Q: What does BLYP give for the (100) surface of rutile WO2 [P42/mnm] (9.9 Å film)?
A: The theoretical energy band gap is 0.00 eV.